crystal & system & theory & m(MoS) within the atomic spheres at t = 14.51 fs [μB] & m(MoS) within the atomic spheres at t = 29.52 fs [μB] & m(MoS) within the atomic spheres at t = 45.95 fs [μB] & m(MoS) within the atomic spheres at t = 64.47 fs [μB] & m(MoS) within the atomic spheres at t = 86.5 fs [μB] & m(MoS) within the atomic spheres at t = 111.7 fs [μB] \\
\hline
S-modified Mo(100) (7.6 S nm⁻² added to the bare surface) & recoil ejection of MoS from the surface, whole MoS group kicked away from the surface along its normal, ligands shared with neighbours included, 9 Mo-Mo, 3 Mo-S and 4 S-Mo surface bonds, Mo 1.25 Å below the topmost atom, 0.79 nm² slab cell at 0 K, single trajectory, 10.25 eV recoil & r²SCAN molecular dynamics & 0.00 & 1.70 & 2.19 & 2.33 & 2.81 & 2.92 \\